Computed values

When the reaction NiCp(NO)* → Ni(NO)* + (Cp)* on Si-terminated NiSi2(111) precovered with 2.6 N(CH3)2 per nm² (surface cell area 1.15 nm²) is calculated with harmonic transition-state theory on rev-vdW-DF2 (remark: this method missed its lab check on clean surfaces' barriers; may be too fast, as any rise to the separated fragments isn't counted), the base-10 logarithm of the forward reaction rate constant in s⁻¹ at 200 °C is 9.3, the base-10 logarithm of the forward reaction rate constant in s⁻¹ at 300 °C is 9.9, the base-10 logarithm of the forward reaction rate constant in s⁻¹ at 400 °C is 10.4 and the log10 of the unblocked reaction probability per gas-surface encounter at 300 °C (no blocking by the layer) is 0.0.

When an In atom (bonded to 5 O; to 6 O without the defect; 3.26 Å from the defect) at interstitial H (charge +1; as a hydroxyl; nearest metals Zn at 2.3 Å, In at 2.7 Å, Zn at 2.8 Å, In at 2.9 Å and Zn at 3.0 Å) in amorphous In-Zn-O with In:Zn = 1:2 is calculated with r²SCAN (remark: not checked against measurements; a learned potential made the glass; includes a lasting rearrangement of the glass; without the cell's charged background, about 0.2 eV higher per unit of positive charge; with the core hole its sign may differ), the initial-state In 1s core-level shift (CLS) from the mean In binding energy in the defect-free film is 0.03 eV and the initial-state In 1s core-level binding energy shift relative to the same atom in the defect-free structure is -0.01 eV.

When Hf on La's site next to a vacancy of La in hexagonal La2O3 (P-3m1) (charge +1, spin 1/2, about C1 symmetry, nucleus: O with 4 La at 2.41 to 2.68 Å, 3.61 Å from the atom with the most spin) is calculated with r²SCAN on HSE06 geometries (remark: a lower, rearranged state exists), the nuclear quadrupole coupling constant of ¹⁷O is -1.52 MHz and the spin density integrated over the atom's Voronoi cell is 0.026 electrons.

We ran ωB97M-V//r²SCAN+rVV10 on the reaction CrCl* + F* + SiCl4(g) → CrCl2* + SiFCl3(g) at a top Cr atom (originally bonded to 5 F) on CrF<sub>3</sub>(01-12) surface at its five-coordinated site (1.27 nm² surface cell) (remark: not checked against measurements; a state may be metastable) and found that its reaction energy of the ligand's uptake is -0.29 eV.

When the band of the Si-Si stretch of SiH3 bonded to Si (mixed with the motion of the slab's own bonds; one mode per cell) at the reacting site after the step Si2H6(g) → SiH3* + SiH3* (at the two atoms of one dimer (bare Si and bare C)) on otherwise H-covered Si(001)-2×1 (2.4 nm² cell) is calculated with rev-vdW-DF2 (remark: the product may have lower forms; less sure, as it couples to atoms that were held), the harmonic frequency is 438 cm⁻¹.

When a Ga atom (bonded to 4 O; 2.34 Å from the defect) at interstitial H (charge +1; as a hydroxyl; nearest metals Ga at 2.3 Å, In at 2.5 Å, Zn at 2.5 Å, In at 2.8 Å and In at 3.4 Å) in amorphous InGaZnO<sub>4</sub> is calculated with HSE06 on r²SCAN geometries (remark: such values missed their lab check; a learned potential made the glass; includes a lasting rearrangement of the glass), the ⁷¹Ga NMR quadrupolar coupling parameter C_Q is 14.4 MHz.

We ran r²SCAN+rVV10 on the reaction WF6 → WF5* + F* (dissociative adsorption) on bare Pd(111) (1.05 nm² cell) (remark: r2SCAN+rVV10's magnetism here may be an artefact) and found that its Bader charge on the reacting W atom in the transition state is 2.96 e and its Bader charge on the reacting F atom in the transition state is -0.66 e.

We ran PBE0-D3(BJ)/SMD//B3LYP-D4 on the aqueous cleavage of the Ga-O bond of Ga(OH)2(H2O)-OZn(OH)(H2O)2 (a cluster model of an oxide of In, Ga, Zn or Sn, such as IGZO or ITO) by HF2⁻ (3 further explicit waters, etchant at 1 mol/L, a path on which the metal first binds the new group) (remark: this method missed its lab check; includes the metal's uptake of water; the metal may hold too few waters; forms with a further bridge, which can be much lower, were left out) and found that its Gibbs free energy of the product complex relative to the separated reactants at 25 °C is -11.0 kJ/mol.

When the reactant complex of the gas-phase protolysis RhCl(PF3)2 + CH3CH(CH3)OH → Rh(CH3CH(CH3)O)(PF3)2 + HCl (singlet) is calculated with PBE0-D3(BJ)//ωB97X-D3(BJ) (remark: not checked against measurements), the H(298 K) − ΣH(free reactants, 298 K) is -117.7 kJ/mol.

When a Ga atom (bonded to 4 O; 3.31 Å from the defect) at an O vacancy holding two H (charge 0; as two H on metals; the missing O was bonded to 3 Ga; nearest metals Ga at 1.7 Å, Ga at 1.9 Å, Ga at 2.3 Å, Ga at 3.3 Å and Ga at 3.4 Å) in amorphous Ga-Zn-O with Ga:Zn = 5:1 is calculated with HSE06 on r²SCAN geometries (remark: such values missed their lab check; a learned potential made the glass), the ⁷¹Ga NMR quadrupolar coupling parameter C_Q is -20.5 MHz.

We ran r²SCAN on r²SCAN+rVV10 geometries on a Zr atom (in a molecule with no bond to the surface; bonded to 3 N and 5 C) of intact adsorbed ZrCp(NMe2)3 on β-Si<sub>3</sub>N<sub>4</sub> (0001) facet functionalized with NH<sub>2</sub> at 6.0/nm² and NH at 6.0/nm² (adsorbed at an areal density of 0.67/nm²) and found that its Bader charge on Zr in the ground state is 2.27 e, its Bader charge on Zr in the core-hole state, including the charge of the hole is 2.13 e and its core-hole-induced increase in the adsorbate's Bader electron count (overestimates CT) is 0.06.

When an unsupported (101) film with a thickness of 0.59 nm, made of MoSi<sub>2</sub> (No. 139) (6 atomic layers, Si termination top and bottom, bulk-truncated d<sub>12</sub>(Si–Mo) = 0.99 Å, ordered N adatoms (7.4 nm⁻²) on the top face only, 300 K, I ∥ [1-1-1]) is calculated with RPBE on rescaled r²SCAN geometries (remark: not checked against measurements; partly reconstructed from the ideal cut; functionals differ widely on its moments), the ballistic conductance per unit width is 3.47 G₀/nm, the Sharvin conductance per unit area is 0.450 ×10¹⁵ S/m², the area-normalized ballistic conductance relative to bulk is 3.10, the conductivity relative to bulk at the same constant relaxation time is 1.59 and the ballistic conductance relative to the clean film along the same crystal direction is 0.757.